Calculated properties

the reaction Zn(C2H5)(acac)* → Zn(acac)* + C2H5* on Co(0001) (acac: acetylacetonate) was studied in harmonic transition-state theory on r²SCAN+rVV10//rev-vdW-DF2 (remark: the same calculation in rev-vdW-DF2 missed its lab check on barriers; a bond is so stretched that an adsorbate may be little more than its pieces), where its log10 k_fwd (s⁻¹) at 200 °C equals 11.9, its log10 k_fwd (s⁻¹) at 300 °C equals 12.1 and its log10 k_fwd (s⁻¹) at 400 °C equals 12.3.
An Y_{Hf}-Lu_{Hf} pair in monoclinic hafnium oxide (charge -1, spin 1/2, about C1 symmetry, nucleus: Y with 7 O at 2.17 to 2.34 Å, part of the defect, 2.34 Å from the atom with the most spin) was studied in DD-PBE0 on HSE06 geometries (remark: this charge is never the stable one), where its net spin within the atom's Voronoi cell equals -0.005 electrons.
Within r²SCAN+rVV10//rev-vdW-DF2, conversion of surface-bound Mo(N(CH3)2)4 into Mo(CH3NCH2)(N(CH3)2)3* and an adsorbed H atom on a (110) molybdenum surface with a coadsorbed NH layer of 9.1 per nm² (surface cell area 1.75 nm²) (remark: the same calculation in rev-vdW-DF2 missed its lab check on clean surfaces' barriers; the layer has a lower arrangement that the search missed; the layer rearranges into a higher form than its reference, and a lower one may exist) is found to have an E_a,app (from the gas-phase reactant) of -1.22 eV and a difference in gas-referenced transition-state energy between the covered and clean surfaces (covered − clean) of 2.75 eV.
the reaction Ru(PhEt)(chd)* → Ru(chd)* + PhEt* on Ru(10-15) precovered with 1.2 PhEt per nm² (1.69 nm² cell, PhEt: ethylbenzene, chd: 1,3-cyclohexadiene) was studied in r²SCAN+rVV10//rev-vdW-DF2 (remark: the same calculation in rev-vdW-DF2 missed its lab check on clean surfaces' barriers; the saddle has no imaginary mode on a rigid slab), where its E_a,app (from the gas-phase reactant) equals -5.26 eV.
K_{i} in cubic strontium titanate was studied in hybrid DFT (HSE06), where its nearest-neighbour K–O distance, charge state +1 equals 2.29 Å.
An O atom (neighbours Ga at 1.82 Å (which has 4 O), Ga at 1.96 Å (5 O), In at 2.09 Å (5 O)) in a-InGaZnO (In:Ga:Zn = 4:2:3) (non-defective cell, melt-quench realization 5, spectrum broadened by 1 eV, photon energies calibrated using the experimental ZnO peak) was studied in r²SCAN with a full core hole (remark: such values missed their lab check; a learned potential made the glass), where its E_onset (O K-edge, σ = 0.25 Mb) equals 532.18 eV, its normalized first moment of the O K-edge XAS spectrum over 528–548 eV equals 538.47 eV, its O K-edge NEXAFS peak position (1st of 2) equals 534.8 eV and its energy of the 2nd of 2 peaks in the O K-edge XANES equals 538.6 eV.
An In atom (bonded to 5 O and 1 H; to 6 O without the defect; 2.07 Å from the defect) at interstitial H (charge -1; as H on metal; nearest metals Ga at 1.6 Å, In at 2.1 Å, In at 2.6 Å, In at 3.2 Å and In at 3.5 Å) in a-InGaO (In:Ga = 2:1) was studied in LAK on r²SCAN geometries (remark: such values missed their lab check, which had only other elements; a learned potential made the glass; usually not the lowest form at this charge; the sign means little, as η is near 1), where its C_Q(¹¹⁵In) equals 243 MHz.
Within r²SCAN molecular dynamics, one impact of a neutral 25 eV Ne atom on rearranged form of amorphous Si3N4 with F and NH (incident along the normal, on a line that passes 1.77 Å from H 0.7 Å above the top and 1.30 Å from N at the top, slab at 0 K, depths below the host's highest atom, negative above it) (remark: one trajectory, not a mean; a learned potential made the glass) is found to have a projectile depth in the 0.8 fs snapshot of -2.82 Å, a projectile depth in the 5 fs snapshot of -2.17 Å, a projectile depth in the 9.3 fs snapshot of -1.52 Å, a projectile depth in the 13.7 fs snapshot of -0.88 Å, a projectile depth in the 18.6 fs snapshot of -0.25 Å and a projectile depth in the 23.5 fs snapshot of 0.20 Å.
A surface Co atom (bonded to 7 Si, and to I of the adsorbate; 0.5 Å below the adsorbate-free surface's top heavy atom; one of 3 alike) beside intact adsorbed SiI4 on clean CoSi2(111) surface with Si–Co–Si trilayer termination (at a coverage of 0.91/nm²) was studied in r²SCAN ΔSCF on r²SCAN+rVV10 geometries (remark: its lab check passed, but had no case like this; at best metastable, as a reacted form is lower), where its Co 2p3/2 BE shift from the substrate signal equals -0.27 eV, its Co 2p3/2 CLS in the initial-state approximation, relative to the substrate peak equals -0.12 eV and its Co 2p3/2 XPS shift due to final-state effects, measured from the substrate's own peak equals -0.15 eV.
An O atom (bonded to 2 In and 2 Zn; 2.60 Å from the defect) at interstitial H (charge -1; as H on metal; nearest metals In at 1.8 Å, In at 1.9 Å, Zn at 2.9 Å, Zn at 3.0 Å and Zn at 3.2 Å) in a-InZnO (In:Zn = 1:1) was studied in LAK on r²SCAN geometries (remark: such values missed their lab check; a learned potential made the glass; usually not the lowest form at this charge), where its ¹⁷O C_Q equals 1.39 MHz.
Within HSE06 on r²SCAN geometries, an O atom (bonded to 1 In and 2 Ga; 3.84 Å from the defect) (the lower in coupling of 2 such) at an O vacancy (charge +2; the missing O was bonded to 1 In and 2 Ga; nearest metals Ga at 2.0 Å, Ga at 2.1 Å, In at 2.2 Å, Ga at 3.3 Å and Ga at 3.5 Å) in a-InGaO (In:Ga = 1:2) (remark: such values missed their lab check; a learned potential made the glass; the sign means little, as η is near 1) is found to have a ¹⁷O C_Q of 2.71 MHz.
Within binary-encounter-Bethe (BEB) theory on G0W0 levels//ωB97X-D3(BJ), gaseous SiEtF2 (name: ethyldifluorosilicon) (remark: not checked against measurements) is found to have a σ_ion (total, electron impact, 70 eV) of 10.5 Å², a σ_ion (total, electron impact, 100 eV) of 10.6 Å², a σ_ion (total, electron impact, 200 eV) of 8.81 Å², a σ_ion (total, electron impact, 500 eV) of 5.39 Å² and a σ_ion (total, electron impact, 1000 eV) of 3.32 Å².
Within PBE0-D3(BJ)/SMD//B3LYP-D4, the aqueous cleavage of the Si-N bond of Si(CH3)2(NH2)-NHSiH3 (a cluster model of SiCN) by F⁻ with NH4⁺ (3 further explicit waters, etchant at 1 mol/L, its parts already together, associative path) (remark: this method missed its lab check; in ωB97M-V/SMD it lies below a neighboring minimum, so is no barrier from that side) is found to have a ΔG(isolated reactants → transition state 2) for cleavage of the Si–N bond at 25 °C of 39.4 kJ/mol.
Within transition-state theory with Eckart tunneling on ωB97M-V//ωB97X-D3(BJ), the gas-phase protolysis NiCp2 + CH3CH2OH → Ni(CH3CH2O)Cp + CpH (remark: this method missed its lab check on rates) is found to have a log₁₀ of the rate coefficient in cm³ molecule⁻¹ s⁻¹ at 100 °C in the high-pressure limit of -27.7, a log₁₀ of the rate coefficient in cm³ molecule⁻¹ s⁻¹ at 200 °C in the high-pressure limit of -24.9, a log₁₀ of the rate coefficient in cm³ molecule⁻¹ s⁻¹ at 300 °C in the high-pressure limit of -23.0 and a log₁₀ of the rate coefficient in cm³ molecule⁻¹ s⁻¹ at 400 °C in the high-pressure limit of -21.7.
Within LAK ΔSCF on r²SCAN geometries, an In atom (neighbours O at 2.09, 2.15, 2.15, 2.19, 2.20 and 2.22 Å; nearest metal In at 3.07 Å; 2.77 Å from the defect) at interstitial H (charge +1; as a hydroxyl; nearest metals In at 2.6 Å, In at 2.6 Å, In at 2.6 Å, In at 2.8 Å and Zn at 2.8 Å) in a-InZnO (In:Zn = 5:1) (remark: not checked against measurements; a learned potential made the glass; includes a lasting rearrangement of the glass; without the cell's charged background, about 0.2 eV higher per unit of positive charge) is found to have an In 3d core-level shift (CLS) from the mean In binding energy in the pristine film of -0.36 eV.
Within r²SCAN-D4//ωB97X-D3(BJ), the gas-phase dissociative electron attachment e⁻ + TeH(NEt2) → Te(NEt2) + H⁻ (remark: not checked against measurements) is found to have a thermodynamic threshold (T = 0 K) of 1.70 eV.
Within optB88-vdW on rev-vdW-DF2 geometries, an ordered monolayer of the carboxylic acid C13H10O2 (R-COOH → RCOO* + ½ H2, R = biphenyl-4-yl) on bare NiAl(110) (3.46 molecules per nm², 2 per cell) (remark: not checked against measurements; noisy by about 0.05 eV) is found to have a surface work function prior to functionalisation of 4.88 eV.
Within DFT (r2SCAN), MgF2 (P42/mnm) (rutile-type structure, in shear on (001) along [010], other stresses relaxed) is found to have a Mg-F bond length (most elongated bond of this type) under a shear strain of 35% of 2.113 Å.
Within LAK on r²SCAN geometries, an O atom (bonded to 3 Ga at 1.88 to 1.95 Å) in a-GaZnO (Ga:Zn = 5:1) (no defects, quench #3) (remark: such values missed their lab check; a learned potential made the glass) is found to have a ¹⁷O C_Q of 4.26 MHz.
the reaction Ti(N(CH3)2)3(Cp)* → Ti(N(CH3)2)2(Cp)* + N(CH3)2* on Si/Ti-terminated C54-TiSi2(131) (axes a < b < c) was studied in rev-vdW-DF2 (remark: this method puts whole depositions too far uphill; an adsorbate's ring lies on the surface, and has nearly left its metal), where its ΔE_r (each adsorbed species calculated separately) equals -2.17 eV.
the aqueous conversion of [Sc(C6H5O7)(H2O)4] (distorted pentagonal bipyramidal, singlet, ligand bound by 1 alcohol O and 2 carboxyl O, protonated at carboxyl O) to [Sc(C6H5O7)(H2O)3] (octahedral, singlet, ligand bound by 1 alcohol O and 2 carboxyl O, protonated at carboxyl O) (balanced by liquid water; ligand, in any protonation state: citrate) was studied in PBE0-D3(BJ)/SMD//B3LYP-D4 with no outer waters (remark: not checked against measurements), where its standard free energy change ΔG° at 25 °C equals -4.6 kJ/mol.
Within PBEsol ΔSCF on r²SCAN geometries, an N atom (bonded to 5 Ti at 2.01 to 2.20 Å; 2.9 Å from the defect's centre; 2.5 Å into the electrode from the electrode's outer plane) at interstitial O (2.4 Å into the electrode from the electrode's outer plane) in a stack of TiN(001)/m-HfO2(010)/TiN(001) stack with 7.5 extra O atoms per nm² (remark: atoms' shifts narrowly missed their lab check; one small model of the interface; includes a wider rearrangement of the stack) is found to have a N 1s XPS peak position in binding energy (E_F = 0, calibrated to one measured peak) of 396.62 eV, a N 1s BE shift vs. the mean BE inside the defect-free electrode of -0.68 eV, an initial-state component of the N 1s binding-energy shift, referenced to the average peak position inside the electrode in the defect-free structure of -0.59 eV and a screening term of ΔBE(N 1s) vs. avg. BE inside the electrode without the defect of -0.09 eV.
A Xe atom (no bond to the surface) of reacted XeF2 (split into Xe (with no bond to the surface) and 2 × F (on Ti)) on hydroxylated anatase TiO2(001) slab with 4.7 terminally bound OH per nm² of surface (at a coverage of 0.78/nm²) was studied in r²SCAN ΔSCF on r²SCAN+rVV10 geometries (remark: its lab check passed, but had no case like this; the real surface's full reconstruction is left out; other products may be lower), where its E_B(Xe 3d5/2) (adsorbate-free surface E_vac = 0, calibrated to one experimental line) equals 675.12 eV.
the first transition state in the aqueous oxidation of the Si-Si bond of Si(SiH3)3-SiH3 (a cluster model of silicon) by peracetic acid with HF (3 further explicit waters, etchant at 1 mol/L, its parts already together, multistep oxidation; at this point: Si-O forms and H transfer) was studied in B3LYP-D4/C-PCM, where its r(Si–Si_leaving) equals 2.476 Å and its magnitude of the unstable-mode frequency equals 93 cm-1.
Within r²SCAN-D4/SMD//B3LYP-D4, the aqueous oxidation of the Si-Si bond of Si(OH)3-SiH2BH3⁻ (a cluster model of boron-doped silicon) by peracetic acid (3 additional explicit water molecules, 1 M etchant, single-step oxidation, alternative to the lowest pathway found) (remark: this method missed its lab check) is found to have a ΔG‡(25 °C, largest rise from reactants or any earlier minimum) of 57.8 kJ/mol.
Within CCSD(T)//ωB97X-D3(BJ), the homogeneous gas reaction in which SiH(OCH3)3 and AlH3 swap ligands to yield SiH2(OCH3)2 and AlH2(CH3O) (remark: not checked against measurements) is found to have a ΔH of reaction at 298 K of -18.2 kJ/mol.
Within ωB97M-V/SMD//B3LYP-D4, the wet-etch step in which H3PO4 and H3O⁺ in water jointly break the Si-O bond of the SiO2 cluster model Si(OSiH3)2F-OSiH3 (3 additional explicit water molecules, 1 M preassociated etchant, associative pathway) (remark: this method missed its lab check; the change with temperature is unreliable) is found to have a ΔG‡(80 °C, largest rise from reactants or any earlier minimum) of 81.6 kJ/mol, a log₁₀(k_TST/s⁻¹) per bond (80 °C, [preassociated etchant] = 1 M) of 0.8, a ΔG‡(160 °C, largest rise from reactants or any earlier minimum) of 99.7 kJ/mol and a log₁₀(k_TST/s⁻¹) per bond (160 °C, [preassociated etchant] = 1 M) of 0.9.
Within rev-vdW-DF2, HfCp2(NH)Cl adsorbed on Hf/N-terminated HfN(100) is found to have a sum of net atomic Bader charges over the adsorbate of -1.10 e, a change in work function due to adsorption of one adsorbate per 1.54 nm² of 0.26 eV and a maximum harmonic vibrational wavenumber of the adsorbate of 3429 cm-1.
Within PBE0-D3(BJ)//ωB97X-D3(BJ), the product complex of the gas-phase ligand exchange Pt(CH3)2(cod) + Al(N(CH3)2)3 → Pt(N(CH3)2)(CH3)(cod) + Al(N(CH3)2)2(CH3) (singlet; cod: 1,5-cyclooctadiene) (remark: not checked against measurements) is found to have an enthalpy at 298 K with respect to the infinitely separated reactants of -46.5 kJ/mol.
The reaction Al-O + H2 → Al-H + H-O of one molecule with one Al-O bond in amorphous-phase Al3O3N (a single 1.76 Å bond taken as typical, Al under attack has 2 Al–O and 2 Al–N bonds, leaving O bridges 3 Al with angles of 93° and 137° to the attacked bond) was studied in r²SCAN on r²SCAN+rVV10 geometries (remark: barely checked against measurements; a learned potential made the glass; other bonds change too; probably about 0.2 eV too low, to judge by coupled cluster on molecules; the search is unsure in glasses with a metal; the attacked bond doesn't fully break), where its reaction barrier measured from the free molecule and the empty glass equals 2.42 eV and its ΔE‡ relative to the molecule's lowest minimum beside the bond equals 1.71 eV.
Random substitution of calcium by silicon in calcium monosilicide (No. 63) (Ca-site fraction 12%, overall site fraction 6.2/100) was studied in r²SCAN on PBEsol geometries (remark: many defects may have changed form on relaxing), where its approximate relative contribution of calcium to the PDOS at E_F equals 51 % and its approximate relative contribution of silicon to the PDOS at E_F equals 49 %.
a single Sn adatom on monolayer 1T-PtSe2 (unreacted with the surface) was studied in DFT (PBEsol) (remark: the same calculation in r2SCAN+rVV10 missed its lab check; the program warned about an electronic state), where its −E_ads, relative to the free atom (positive for stable adsorption) equals 1.98 eV.